First-principles data

When interstitial silicon near the interface of SiO2 on Si3N4 (distance 6.6 Å into a-Si3N4 from interface 2, bonding: 4 N (q = +4), 1 H + 2 N + 1 Si (q = -2)) is calculated with TASK (remark: one site in one model; the glass itself may hold the carrier; includes a wider rearrangement of the stack; its rebonding leaves an atom further out short of a bond; the defect moves or rebonds away from this site; not converged with the cell's size; the same calculation in HSE06 missed its lab check), the +4/+2 CTL referenced to the VBM of amorphous Si3N4 is 0.24 eV.
We ran rev-vdW-DF2 on Ni(Me-amd)2 adsorbed on Al-terminated NiAl(100) (Me-amd: N,N'-dimethylacetamidinate) (remark: this method missed its lab check; some starts fell apart, so it may be short-lived) and found that its chemisorption or physisorption energy (negative if bound) is -6.32 eV and its E_f (vs. Ni(s), CH4(g), NH3(g), H2(g)) is 4.12 eV.
We ran PBEsol on HSE06 geometries on Ag_Si in Si (charge +1, spin 1, about Cs symmetry, nucleus: Si with 3 Si at 2.33 to 2.35 Å and 1 Ag at 2.49 Å, with the most spin) (remark: the ground state is unsure; the isotropic part lacks core polarization) and found that its ²⁹Si isotropic hyperfine coupling constant is -39.5 MHz and its ²⁹Si dipolar hyperfine coupling T (A∥ = a_iso + 2T) is -14.9 MHz.
We ran r2SCAN ΔSCF on r2SCAN+rVV10 geometries on a surface Ru atom (bonded to 9 Ru, and to Si of the adsorbate; 1.2 Å below the adsorbate-free surface's top heavy atom) beside intact adsorbed SiF2 on (2×2)-O/Ru(0001) (0.25 ML, hcp hollow) (coverage = 0.99/nm2) (remark: its lab check passed, but had no case like this; a bond of the surface opens) and found that its Ru 3d5/2 binding energy (referenced to the Fermi level, calibrated to one measured line) is 279.72 eV, its binding energy offset of the ruthenium 3d5/2 photoemission peak from the substrate's own peak is -0.27 eV, its Ru 3d5/2 CLS in the initial-state approximation, relative to the substrate peak is -0.33 eV and its Ru 3d5/2 core-level shift from the substrate line (final-state part only) is 0.06 eV.
We ran transition-state theory on RPBE//r2SCAN+rVV10 on the etch step *PH2 + *PH → *P + PH3(g) (PH3 forming from PH2 and a neighbouring PH; once the site has reacted with 3 HBr) on bare (110)-oriented GaP substrate (cell area 1.25 nm²) (remark: not checked against measurements; the initial surface may have a lower form) and found that its base-10 logarithm of the rate constant k (s⁻¹) for crossing the activation barrier at 25 °C is -15.4, its base-10 logarithm of the rate constant k (s⁻¹) for crossing the activation barrier at 250 °C is -2.8 and its base-10 logarithm of the rate constant k (s⁻¹) for crossing the activation barrier at 600 °C is 3.9.
When a Zr atom (bonded to 4 O at 2.08 to 2.23 Å, 1 H at 2.17 Å and 1 Ti at 3.06 Å; bonded to the added H; 2.8 Å into the orthorhombic Hf0.5Zr0.5O2 from the electrode's outer plane that the polarization points towards) at interstitial H (1.8 Å into the orthorhombic Hf0.5Zr0.5O2 from the electrode's outer plane that the polarization points towards) in a stack of TiN(111)/Hf0.5Zr0.5O2/TiN(111) heterostructure with an orthorhombic Hf0.5Zr0.5O2 layer is calculated with r2SCAN (remark: one small model of the interface; the stack's own moments are left out), the ground-state atoms-in-molecules (AIM) charge on Zr is 1.78 e and the number of screening electrons drawn onto the core-hole atom in states within roughly 1 eV of the Fermi energy is 1.04.
We ran r2SCAN with half a core hole on an O atom (of a hydroxyl; neighbours Ga at 1.94 Å (which has 5 O), Ga at 2.03 Å (6 O), Zn at 2.10 Å (4 O); H at 0.973 Å; 0.97 Å from the defect) at interstitial H (charge +1; as a hydroxyl; nearest metals Ga at 2.5 Å, Zn at 2.6 Å, Zn at 2.7 Å, Ga at 2.8 Å and Zn at 3.0 Å) in amorphous GaZnO_x (Ga/Zn = 1/2) (remark: such values missed their lab check; a learned potential made the glass; includes a lasting rearrangement of the glass) and found that its O K-edge XANES onset shift (same atom, with defect minus without) is 1.98 eV and its O K-edge XAS centroid shift vs. the same atom in the defect-free structure is 1.05 eV.
When the gas-phase dissociative electron attachment e⁻ + ZrH(vinyl)3 → Zr(vinyl)3⁻ (rearranged) + H is calculated with r2SCAN-D4//ωB97X-D3(BJ) (remark: not checked against measurements; a ground state's spin is unsure), the thermodynamic threshold (T = 0 K) is 2.50 eV.
When Cl diffusion along the coincidence interface of Cu(111) with Al-terminated wurtzite AlN(0001) (matched at 13:9 surface cells, rotated by 13.9°, AlN strained by -2.2% and -2.2%) is calculated with PBEsol (remark: the same calculation in r2SCAN missed its lab check; an idealized interface), the diffusion barrier of the Cl interstitial or interstitialcy along [-101] is 0.64 eV and the diffusion barrier of the Cl interstitial or interstitialcy along [1-21] is 0.64 eV.
When a regular O atom near the interface of Al2O3 on As-terminated In0.5Ga0.5As(001) (1.5 Å into the amorphous Al2O3 from interface 1, the upper As-terminated (001) face of In0.5Ga0.5As against Al2O3, total charge +1, reaction: H in a bond of the channel → H on the interface's O) is calculated with HISS (remark: one path at one site in one model; an end point may not be fully relaxed; more than one step, with one saddle converged; the path dips below its start; the reactants have a lower arrangement; not checked against measurements), the E_a,fwd is 0.51 eV.
When Mn_Ti in anatase TiO2 (charge +1, spin 2, about Cs symmetry, nucleus: O with 1 Mn at 1.94 Å and 2 Ti at 2.10 to 2.32 Å, 1.94 Å from the atom with the most spin) is calculated with HSE06 (remark: a lower, rearranged state exists; a state with opposed spins is lower; the ground state is unsure), the smallest-magnitude principal value of the ¹⁷O hyperfine tensor is 16.4 MHz, the intermediate-magnitude principal value of the ¹⁷O hyperfine tensor is 19.7 MHz, the ¹⁷O principal hyperfine coupling constant (largest in magnitude) is -77.8 MHz and the core correction A_1c to the ¹⁷O Fermi-contact hyperfine coupling is 27.7 MHz.
When the reaction S-S + H2O → S-OH + H-S of one molecule with one S-S bond in GeS2 in the amorphous state (at one 2.05 Å bond picked for a low product, with the attacked S bonded to 2 S, and the leaving S to 1 S and 1 Ge at an angle of 98° to the bond) is calculated with rev-vdW-DF2 on r2SCAN+rVV10 geometries (remark: barely checked against measurements; a learned potential made the glass; probably about 0.2 eV too low, to judge by coupled cluster on molecules), the relative TS energy ΔE_TS (w.r.t. the gas-phase reactant and guest-free glass) is 1.75 eV and the ΔE‡ relative to the molecule's lowest minimum beside the bond is 2.18 eV.
We ran r2SCAN+rVV10 on a single silver atom on the (110) face of iridium (remark: this method missed its lab check on metal adatoms; the program warned about an electronic state; the slab's magnetism may be an artefact) and found that its adatom adsorption energy E_ads (gas-phase atom as zero, negative if bound) is -3.483 eV.
We ran HSE06 ΔSCF on an O atom (bonded to 1 Zr at 2.05 Å and 2 Hf at 2.11 to 2.13 Å; 5.1 Å from the defect's centre; 2.8 Å into the amorphous Hf0.5Zr0.5O2 from the interface) at an O vacancy (charge 0; 5.6 Å into the amorphous Hf0.5Zr0.5O2 from the interface) in a stack of a-Hf0.5Zr0.5O2 on a-SiO2 (remark: atoms' shifts narrowly missed their lab check; one small model of the interface; includes a wider rearrangement of the stack) and found that its O 1s binding energy shift with respect to the same atom without the defect is 0.14 eV.
We ran rev-vdW-DF2//r2SCAN+rVV10 on the reaction (O)2Si(SiCl3)Cl* + H2O → (O)2Si(SiCl3)(OH)* + HCl (co-reactant's ligand exchange; following O-H* + Si2Cl6 → O-Si(SiCl3)Cl2* + HCl and then O-H* + O-Si(SiCl3)Cl2* → (O)2Si(SiCl3)Cl* + HCl; the grafted Si is bonded to two O of the surface; SiCl3 = trichlorosilyl) on amorphous SiO2 with 4.1 OH per nm² (1.45 nm² cell) (remark: r2SCAN+rVV10 missed its lab check on barriers; a higher saddle may lie on the way; one patch of a glass that a learned potential made) and found that its activation energy E_a measured from the adsorbed state is 0.72 eV, its energy of the transition state with respect to the infinitely separated reactants is 0.21 eV and its activation barrier for the reverse reaction, starting from the adsorbed products is 0.71 eV.
We ran binary-encounter-Bethe (BEB) theory on Hartree-Fock orbitals with an ωB97M-V threshold on gaseous Cr(C2H4)(CO)4 (name: tetracarbonyl(ethylene)chromium) (remark: not checked against measurements) and found that its σ_ion (total, electron impact, 50 eV) is 16.2 Å², its σ_ion (total, electron impact, 70 eV) is 18.1 Å², its σ_ion (total, electron impact, 100 eV) is 18.6 Å², its σ_ion (total, electron impact, 200 eV) is 16.0 Å², its σ_ion (total, electron impact, 500 eV) is 10.0 Å² and its σ_ion (total, electron impact, 1000 eV) is 6.24 Å².
When non-polar orthorhombic (Pbcn) HfO2 with Y on 9.38% of the cation sites and V on 9.38% of the cation sites (stress-free, one quasi-random Hf26Y3V3O64 cell) is calculated with PBEsol (remark: not checked against measurements), the energy difference from the polar Pca2_1 phase, E − E(Pca2_1) is 34.1 meV per formula unit.
When an unsupported 0.5-nm-thick nanosheet with (100) faces, made of cubic AuAl2 (Fm-3m, cubic) (3-atomic-layer slab, Al termination on both surfaces, 300 K, current ∥ [011]) is calculated with PBEsol on rescaled r2SCAN geometries (remark: not checked against measurements), the width-normalized ballistic conductance is 7.18 G₀/nm, the area-normalized ballistic conductance is 1.11 ×10¹⁵ S/m², the ratio of ballistic conductance per cross-sectional area to that of the bulk is 1.55 and the (σ/τ)/(σ/τ)_bulk at equal constant τ is 1.26.
When a single Zr adatom at a close-packed step of fcc Co(100) is calculated with transition-state theory on RPBE (remark: the same calculation in r2SCAN+rVV10 missed its lab check on barriers), the hopping rate per path for step descent at 25 °C is 3.8e-05 s⁻¹, the hopping rate per path for step descent at 100 °C is 0.085 s⁻¹, the hopping rate per path for step descent at 250 °C is 550 s⁻¹ and the hopping rate per path for step descent at 400 °C is 71000 s⁻¹.
We ran PBEsol on the band of the Si-N stretch of NH bonded to Ru and Si (one mode per cell) at the reacting site after the step N-H* + RuCp2 → N-Ru(C5H5)* + CpH on β-Si3N4(0001) with 6.0 NH2 and 6.0 NH per nm² (1.5 nm² cell) (remark: the product may have lower forms) and found that its bond length averaged over the stretching bonds is 1.712 angstrom.
We ran r2SCAN ΔSCF on r2SCAN+rVV10 geometries on a surface O atom (bonded to H and 2 Zr, and to Ta of the adsorbate; 0.1 Å above the adsorbate-free surface's top heavy atom) beside the adsorbed product of the step O-H* + Ta(NtBu)(NEt2)3 → O-Ta(NtBu)(NEt2)2* + HNEt2 on hydroxylated monoclinic ZrO2(001), with 7.5 bridging OH per nm² (coverage 0.93 per nm²) (remark: its lab check passed, but had no case like this; the product may have lower forms) and found that its BE(O 1s) relative to E_vac of the surface prior to adsorption (single-line experimental calibration) is 537.00 eV, its binding energy offset of the oxygen 1s photoemission peak from the substrate's own peak is 1.98 eV, its O 1s CLS in the initial-state approximation, relative to the substrate peak is 1.02 eV and its O 1s core-level shift from the substrate line (final-state part only) is 0.96 eV.
When Cl/Rh(111) with 16.1 Cl atoms nm⁻² adsorbed on the originally clean surface (0.75 nm² supercell) is calculated with r2SCAN+rVV10 (remark: a rebuilt layer, which a real surface needn't reach; from a provisional projection; r2SCAN+rVV10's magnetism here may be an artefact), the average Cl–Rh ICOHP of added Cl bonded to 2 Rh is -2.55 eV and the mean ICOBI per Cl–Rh bond, added Cl with 2 Rh neighbors is 0.40.
We ran r2SCAN+rVV10 on a rutile cell of 16 TiO2 formula units in which 1 La and 1 V occupy Ti sites (relaxed to zero stress, lowest-energy configuration sampled, SG P1) (remark: not checked against measurements; the rutile cell is partly reconstructed; the rutile cell can't hold a distortion that may lower it) and found that its effective number of nearest neighbors around V is 4.4, its largest deviation of V from its ideal lattice site is 0.28 angstrom, its average length of the bonds to lanthanum is 2.310 angstrom, its minimum bond length around La is 2.251 angstrom, its effective number of nearest neighbors around La is 6 and its largest deviation of La from its ideal lattice site is 0.36 angstrom.
When substitutional Nb_Hf in a Mo(110)/m-HfO2(010)/Mo(110) stack with 5.6 excess O atoms per nm² (N = 9.4×10¹³ cm⁻², m-HfO2 site coordinated to 7 O, 10.5 Å from the electrode's outermost plane at interface 2) is calculated with LAK (remark: one site in one model; a level is partly filled, so the charge isn't a whole one), the defect-to-electrode electron transfer (Bader charge analysis) is 0.02 and the Bader charge on Nb is 2.58 e.